{"compound": "monoclinic HfH2Te2", "space_group": "C2/m", "method": "r2SCAN+D3(BJ)", "remark": "doubtful", "V/N [Å³/atom]": 25.0}